First-principles data

Task: estimate the DFT-PBEsol result for PbZn<sub>4</sub>Te<sub>5</sub> (space group R-3m) (3 GPa) (remark: doubtful).
Answer: electronic density of states near the Fermi level (within about 0.2 eV) 0.285 states/eV per atom

Q: What does DFT-HSE06 give for ordered InZrSe<sub>1.5</sub>S<sub>1.5</sub> (space group Pm) (+2% isotropic strain within the (001) plane)?
A: The electronic density of states near the Fermi level (within about 0.2 eV) is 0.477 states/eV per atom and the average in-plane stress (tensile positive) is 1.510 GPa.

Task: estimate the DFT-r2SCAN result for Sc<sub>5</sub>SiTe<sub>4</sub> (space group I4/m) (+4.5% isotropic strain within the (001) plane).
Answer: electronic density of states near the Fermi level (within about 0.2 eV) 0.621 states/eV per atom, E<sub>strain</sub> 33.93 meV per atom and average in-plane stress (tensile positive) 4.183 GPa

Q: What does DFT-PBEsol give for CrTi<sub>2</sub>HfN<sub>4</sub> (space group Cmmm) (-0.5% [010] uniaxial strain)?
A: The electronic density of states near the Fermi level (within about 0.2 eV) is 0.389 states/eV per atom, the spin polarisation near the Fermi level is -19.70 %, the maximum spin magnetic moment on a single atom is 1.433 μ_B, the E<sub>strain</sub> is 0.457 meV per atom and the uniaxial stress (+ tensile, − compressive) is -2.976 GPa.

Task: estimate the DFT (LDA) result for SbP<sub>5</sub> (space group Cm) (-3% isotropic strain within the (001) plane).
Answer: electronic density of states near the Fermi level (within about 0.2 eV) 0.178 states/eV per atom

Q: What does vdW-DF3-opt2 give for YZnSn<sub>2</sub> (space group P4/nmm)?
A: The electronic density of states near the Fermi level (within about 0.2 eV) is 0.415 states/eV per atom.

Q: What does BEEF-vdW give for Cd<sub>4</sub>SnSe<sub>5</sub> (space group I4/mmm) (-0.75% [110] uniaxial strain)?
A: The electronic density of states near the Fermi level (within about 0.2 eV) is 0.158 states/eV per atom, the E<sub>strain</sub> is 0.375 meV per atom and the uniaxial stress (+ tensile, − compressive) is -0.558 GPa.

Q: What does WC give for PuGa<sub>2</sub> (space group P6/mmm)?
A: The electronic density of states near the Fermi level (within about 0.2 eV) is 1.884 states/eV per atom, the average electron speed at the Fermi level is 1.505 10⁵ m/s, the spin polarisation near the Fermi level is 67.90 % and the maximum spin magnetic moment on a single atom is 4.922 μ_B.

Task: estimate the DFT-r2SCAN result for AgCuZnGeTe<sub>4</sub> (space group I-4) (-2% isotropic strain within the (001) plane).
Answer: electronic density of states near the Fermi level (within about 0.2 eV) 0.064 states/eV per atom, E<sub>strain</sub> 4.325 meV per atom and average in-plane stress (tensile positive) -1.218 GPa

Task: estimate the optPBE-vdW result for Zn<sub>4</sub>Cu<sub>3</sub> (space group I4/mmm).
Answer: electronic density of states near the Fermi level (within about 0.2 eV) 0.246 states/eV per atom

Task: estimate the rev-vdW-DF2 result for ordered NiSi<sub>0.5</sub>Ge<sub>0.5</sub> (space group Fm-3m) (4 GPa).
Answer: electronic density of states near the Fermi level (within about 0.2 eV) 0.424 states/eV per atom and average electron speed at the Fermi level 6.276 10⁵ m/s

Q: What does DFT (LDA) give for B2 plutonium monosulfide?
A: The electronic density of states near the Fermi level (within about 0.2 eV) is 2.170 states/eV per atom, the average electron speed at the Fermi level is 1.198 10⁵ m/s, the spin polarisation near the Fermi level is 85.69 % and the maximum spin magnetic moment on a single atom is 5.437 μ_B.

Q: What does DFT-r2SCAN give for PtNiCu<sub>3</sub>Al<sub>5</sub> (space group P4mm)?
A: The electronic density of states near the Fermi level (within about 0.2 eV) is 0.218 states/eV per atom, the single-crystal elastic constant C11 is 189.2 GPa, the single-crystal elastic constant C12 is 121.1 GPa, the single-crystal elastic constant C13 is 146.3 GPa and the single-crystal elastic constant C44 is 111.3 GPa.

Q: What does TASK give for Y<sub>3</sub>PtLi<sub>2</sub> (space group P-3m1)?
A: The electronic density of states near the Fermi level (within about 0.2 eV) is 0.513 states/eV per atom.

Q: What does DFT-PBEsol give for W2Ru5Ni (space group Amm2)?
A: The electronic density of states near the Fermi level (within about 0.2 eV) is 0.673 states/eV per atom, the shear modulus (VRH average) is 173.9 GPa, the E<sub>VRH</sub> is 443.7 GPa, the ν<sub>H</sub> is 0.276, the longitudinal wave speed c<sub>L</sub> in a polycrystal is 6.267 km s⁻¹ and the polycrystalline transverse sound velocity is 3.485 km s⁻¹.

Q: What does DFT-r2SCAN give for W4Ir2PtAg (space group Pmm2) (+1% biaxial strain in the (001) plane, other dimensions held)?
A: The electronic density of states near the Fermi level (within about 0.2 eV) is 0.506 states/eV per atom, the E<sub>strain</sub> is 6.995 meV per atom and the average in-plane stress (tensile positive) is 7.261 GPa.

Q: What does DFT-HSE06 give for YFeIrSi<sub>2</sub> (space group I-4m2) (+2% (001) biaxial strain, out-of-plane dimension fixed)?
A: The electronic density of states near the Fermi level (within about 0.2 eV) is 0.284 states/eV per atom, the E<sub>strain</sub> is 15.88 meV per atom and the average in-plane stress (tensile positive) is 7.808 GPa.

Q: What does BLYP give for ordered In<sub>0.8</sub>Ga<sub>0.2</sub>P (space group R-3m) (at the lattice parameters of In<sub>4</sub>GaAs<sub>5</sub>) (remark: doubtful)?
A: The electronic density of states near the Fermi level (within about 0.2 eV) is 0.592 states/eV per atom.

Task: estimate the DFT-r2SCAN result for Ta<sub>7</sub>V (space group Pmmm) (+1.6% isotropic strain within the (100) plane).
Answer: electronic density of states near the Fermi level (within about 0.2 eV) 1.319 states/eV per atom, E<sub>strain</sub> 6.657 meV per atom and average in-plane stress (tensile positive) 3.747 GPa

Task: estimate the DFT-r2SCAN result for SrMnP (space group P4/nmm) (at 4.5 GPa).
Answer: electronic density of states near the Fermi level (within about 0.2 eV) 0.364 states/eV per atom, spin polarisation near the Fermi level -43.42 % and maximum spin magnetic moment on a single atom 2.059 μ_B

Q: What does DFT-PBEsol give for V<sub>4</sub>FeZn (space group P4/mmm)?
A: The electronic density of states near the Fermi level (within about 0.2 eV) is 1.027 states/eV per atom, the maximum spin magnetic moment on a single atom is 0.459 μ_B and the spin polarisation near the Fermi level is 12.48 %.

Task: estimate the DFT-PBEsol result for Nb<sub>5</sub>W<sub>4</sub> (space group I4/mmm) (-1.5% isotropic strain within the (001) plane).
Answer: electronic density of states near the Fermi level (within about 0.2 eV) 0.725 states/eV per atom, E<sub>strain</sub> 10.17 meV per atom and average in-plane stress (tensile positive) -5.894 GPa

Q: What does DFT-HSE06 give for WTa5Ti2 (space group P-4m2)?
A: The electronic density of states near the Fermi level (within about 0.2 eV) is 0.751 states/eV per atom, the shear modulus (VRH average) is 55.45 GPa, the E<sub>VRH</sub> is 152.4 GPa, the single-crystal elastic constant C11 is 272.9 GPa, the single-crystal elastic constant C12 is 136.4 GPa and the single-crystal elastic constant C13 is 185.1 GPa.

Task: estimate the DFT-PBEsol result for Hf3Ta3In2 (space group I4mm).
Answer: electronic density of states near the Fermi level (within about 0.2 eV) 0.726 states/eV per atom, shear modulus (VRH average) 60.44 GPa, E<sub>VRH</sub> 157.5 GPa, single-crystal elastic constant C11 243.9 GPa, single-crystal elastic constant C12 68.86 GPa and single-crystal elastic constant C13 106.9 GPa

Q: What does HISS give for NbAu<sub>7</sub> (space group Fm-3m) (remark: doubtful: a missing or small moment may come from starting with too little spin, or none)?
A: The electronic density of states near the Fermi level (within about 0.2 eV) is 0.770 states/eV per atom.

Task: estimate the DFT-r2SCAN result for Sc4IrAg2Zn (space group R-3m) (at 12 GPa).
Answer: electronic density of states near the Fermi level (within about 0.2 eV) 0.612 states/eV per atom

Q: What does TM give for TaFe<sub>4</sub>Au (space group F-43m)?
A: The electronic density of states near the Fermi level (within about 0.2 eV) is 0.700 states/eV per atom, the spin polarisation near the Fermi level is -26.31 % and the maximum spin magnetic moment on a single atom is 1.766 μ_B.

Task: estimate the vdW-DF2 result for V<sub>5</sub>S<sub>4</sub> (space group I4/m).
Answer: electronic density of states near the Fermi level (within about 0.2 eV) 0.662 states/eV per atom

Task: estimate the BEEF-vdW result for Ta3Zr2CN4 (space group P3m1).
Answer: electronic density of states near the Fermi level (within about 0.2 eV) 0.553 states/eV per atom

Task: estimate the DFT-HSE06 result for In<sub>2</sub>Cu<sub>2</sub>Sn<sub>3</sub> (space group I4/mmm) (at the lattice parameters of In<sub>2</sub>Au<sub>2</sub>Sn<sub>3</sub>).
Answer: electronic density of states near the Fermi level (within about 0.2 eV) 0.408 states/eV per atom

Q: What does rev-vdW-DF2 give for NaSn<sub>2</sub>As<sub>2</sub> (space group R-3m) (+0.75% [1-100] uniaxial strain)?
A: The electronic density of states near the Fermi level (within about 0.2 eV) is 0.335 states/eV per atom.

Task: estimate the rSCAN result for CrB-type niobium monoboride (space group Cmcm) (+1.5% isotropic strain within the (001) plane).
Answer: electronic density of states near the Fermi level (within about 0.2 eV) 0.246 states/eV per atom, average electron speed at the Fermi level 5.869 10⁵ m/s, E<sub>strain</sub> 8.753 meV per atom and average in-plane stress (tensile positive) 8.114 GPa